AlMnPtRu (F-43m) was studied in HSE, where its elastic tensor component C44 equals 125.2 GPa, its largest local spin magnetic moment μ_spin equals 4.189 Bohr magnetons, its Voigt-Reuss-Hill Poisson ratio ν_VRH equals 0.266, its polycrystalline P-wave velocity equals 5.510 km s⁻¹, its vt (polycrystal) equals 3.109 km s⁻¹ and its elastic Debye temperature θD equals 427.2 K.

N5Nb2TiV2 (P3m1) was studied in PET-OMAD-S (machine-learned potential), where its elastic tensor component C44 equals 182.3 GPa, its Voigt-Reuss-Hill Poisson ratio ν_VRH equals 0.219, its polycrystalline P-wave velocity equals 8.936 km s⁻¹, its vt (polycrystal) equals 5.361 km s⁻¹ and its elastic Debye temperature θD equals 832.4 K.

ordered ZnSe0.5Te0.5 (P3m1) was studied in Stillinger-Weber (force field), where its elastic tensor component C44 equals 22.78 GPa, its Voigt-Reuss-Hill Poisson ratio ν_VRH equals 0.322, its polycrystalline P-wave velocity equals 4.511 km s⁻¹, its vt (polycrystal) equals 2.314 km s⁻¹ and its elastic Debye temperature θD equals 261.9 K.

Within PET-MAD-S 1.6 (machine-learned potential), In2SSn (R-3m) is found to have an elastic tensor component C44 of 18.56 GPa, a Voigt-Reuss-Hill Poisson ratio ν_VRH of 0.397, a polycrystalline P-wave velocity of 3.044 km s⁻¹, a vt (polycrystal) of 1.257 km s⁻¹ and an elastic Debye temperature θD of 144.2 K.

Within PET-MAD-S 1.6 (machine-learned potential), ordered Cu3In0.5Ga0.5 (P-6m2) is found to have an elastic tensor component C44 of 52.53 GPa, a Voigt-Reuss-Hill Poisson ratio ν_VRH of 0.314, a polycrystalline P-wave velocity of 4.528 km s⁻¹, a vt (polycrystal) of 2.359 km s⁻¹ and an elastic Debye temperature θD of 334.4 K.

Within GGA-PBEsol, lithium tetraselenophosphate (Li3PSe4) (P-43m) is found to have an elastic tensor component C44 of 2.64 GPa, a Voigt-Reuss-Hill Poisson ratio ν_VRH of 0.294, a polycrystalline P-wave velocity of 2.451 km s⁻¹, a vt (polycrystal) of 1.325 km s⁻¹ and an elastic Debye temperature θD of 141.3 K.

Ir2RuSi2 (P-3m1) was studied in PET-MAD-S 1.6 (machine-learned potential), where its elastic tensor component C44 equals 120.4 GPa, its Voigt-Reuss-Hill Poisson ratio ν_VRH equals 0.306, its polycrystalline P-wave velocity equals 5.136 km s⁻¹, its vt (polycrystal) equals 2.717 km s⁻¹ and its elastic Debye temperature θD equals 375.0 K.

InSTeY (R3m) was studied in MACE-MPA-0 (machine-learned potential), where its elastic tensor component C44 equals 3.05 GPa, its Voigt-Reuss-Hill Poisson ratio ν_VRH equals 0.261, its polycrystalline P-wave velocity equals 2.321 km s⁻¹, its vt (polycrystal) equals 1.320 km s⁻¹ and its elastic Debye temperature θD equals 138.7 K.

Cd3HgS3Te (R3m) was studied in Stillinger-Weber (force field), where its elastic tensor component C44 equals 27.93 GPa, its Voigt-Reuss-Hill Poisson ratio ν_VRH equals 0.275, its polycrystalline P-wave velocity equals 4.070 km s⁻¹, its vt (polycrystal) equals 2.268 km s⁻¹ and its elastic Debye temperature θD equals 250.7 K.

Within GGA-PBEsol, Cd2NbRh3 (P4/mmm) is found to have an elastic tensor component C44 of 79.25 GPa, a Voigt-Reuss-Hill Poisson ratio ν_VRH of 0.348, a polycrystalline P-wave velocity of 4.861 km s⁻¹, a vt (polycrystal) of 2.349 km s⁻¹ and an elastic Debye temperature θD of 312.6 K.

AlCCo2Fe (P4/mmm) was studied in MACE-MPA-0 (machine-learned potential), where its elastic tensor component C44 equals 94.58 GPa, its Voigt-Reuss-Hill Poisson ratio ν_VRH equals 0.283, its polycrystalline P-wave velocity equals 7.236 km s⁻¹, its vt (polycrystal) equals 3.983 km s⁻¹ and its elastic Debye temperature θD equals 605.2 K.

potassium indium tungstate (KInW2O8) (P-3m1) was studied in PET-OMat-S (machine-learned potential), where its elastic tensor component C44 equals 13.03 GPa, its highest phonon frequency at q = 0 for the cell used in the calculation equals 952.2 cm⁻¹, its Voigt-Reuss-Hill Poisson ratio ν_VRH equals 0.261, its polycrystalline P-wave velocity equals 3.370 km s⁻¹, its vt (polycrystal) equals 1.916 km s⁻¹ and its elastic Debye temperature θD equals 237.4 K.

Within MACE-MPA-0 (machine-learned potential), Na3S3SeV (R3m) is found to have an elastic tensor component C44 of 5.97 GPa, a Voigt-Reuss-Hill Poisson ratio ν_VRH of 0.329, a polycrystalline P-wave velocity of 3.058 km s⁻¹, a vt (polycrystal) of 1.543 km s⁻¹ and an elastic Debye temperature θD of 149.7 K.

C5Si3Ta2 (P3m1) was studied in MACE-MPA-0 (machine-learned potential), where its elastic tensor component C44 equals 54.37 GPa, its Voigt-Reuss-Hill Poisson ratio ν_VRH equals 0.318, its polycrystalline P-wave velocity equals 6.307 km s⁻¹, its vt (polycrystal) equals 3.257 km s⁻¹ and its elastic Debye temperature θD equals 473.2 K.

CaPY2 (R-3m) was studied in MACE-MPA-0 (machine-learned potential), where its elastic tensor component C44 equals 5.01 GPa, its Voigt-Reuss-Hill Poisson ratio ν_VRH equals 0.349, its polycrystalline P-wave velocity equals 3.934 km s⁻¹, its vt (polycrystal) equals 1.893 km s⁻¹ and its elastic Debye temperature θD equals 201.1 K.

AgAuBaMg2 (I4mm) was studied in PET-OMat-S (machine-learned potential), where its elastic tensor component C44 equals 18.64 GPa, its Voigt-Reuss-Hill Poisson ratio ν_VRH equals 0.330, its polycrystalline P-wave velocity equals 3.035 km s⁻¹, its vt (polycrystal) equals 1.529 km s⁻¹ and its elastic Debye temperature θD equals 171.0 K.

Within SevenNet-l3i5 (machine-learned potential), YCo2SiSb (I4mm) is found to have an elastic tensor component C44 of 52.37 GPa, a Voigt-Reuss-Hill Poisson ratio ν_VRH of 0.330, a polycrystalline P-wave velocity of 5.016 km s⁻¹, a vt (polycrystal) of 2.526 km s⁻¹ and an elastic Debye temperature θD of 330.2 K.

Within GAM, gamma′-Ni3Ti is found to have an elastic tensor component C44 of 132.6 GPa, a Voigt-Reuss-Hill Poisson ratio ν_VRH of 0.248, a polycrystalline P-wave velocity of 6.107 km s⁻¹, a vt (polycrystal) of 3.537 km s⁻¹ and an elastic Debye temperature θD of 513.2 K.

Within PET-OMAD-S (machine-learned potential), ordered In2P0.5As0.5Bi (P-42m) is found to have an elastic tensor component C44 of 22.55 GPa, a Voigt-Reuss-Hill Poisson ratio ν_VRH of 0.329, a polycrystalline P-wave velocity of 3.266 km s⁻¹, a vt (polycrystal) of 1.650 km s⁻¹ and an elastic Debye temperature θD of 173.5 K.

Within MACE-MPA-0 (machine-learned potential), BaCuLaS4 (I4mm) is found to have an elastic tensor component C44 of 26.24 GPa, a Voigt-Reuss-Hill Poisson ratio ν_VRH of 0.323, a polycrystalline P-wave velocity of 4.437 km s⁻¹, a vt (polycrystal) of 2.271 km s⁻¹ and an elastic Debye temperature θD of 266.9 K.

Au2BaCdZn (F222) was studied in SevenNet-l3i5 (machine-learned potential), where its elastic tensor component C44 equals 12.78 GPa, its Voigt-Reuss-Hill Poisson ratio ν_VRH equals 0.399, its polycrystalline P-wave velocity equals 2.570 km s⁻¹, its vt (polycrystal) equals 1.053 km s⁻¹ and its elastic Debye temperature θD equals 120.7 K.

Within MACE-MPA-0 (machine-learned potential), CMg2NV4 (P-3m1) is found to have an elastic tensor component C44 of 51.76 GPa, a Voigt-Reuss-Hill Poisson ratio ν_VRH of 0.294, a polycrystalline P-wave velocity of 6.620 km s⁻¹, a vt (polycrystal) of 3.576 km s⁻¹ and an elastic Debye temperature θD of 505.9 K.

Within HSE, Ca2AuCuP2 (P-6m2) is found to have an elastic tensor component C44 of 36.01 GPa, a Voigt-Reuss-Hill Poisson ratio ν_VRH of 0.252, a polycrystalline P-wave velocity of 4.904 km s⁻¹, a vt (polycrystal) of 2.824 km s⁻¹ and an elastic Debye temperature θD of 344.8 K.

PSc2Sn (R-3m) was studied in SevenNet-0 (machine-learned potential), where its elastic tensor component C44 equals 18.23 GPa, its Voigt-Reuss-Hill Poisson ratio ν_VRH equals 0.399, its polycrystalline P-wave velocity equals 5.069 km s⁻¹, its vt (polycrystal) equals 2.075 km s⁻¹ and its elastic Debye temperature θD equals 250.3 K.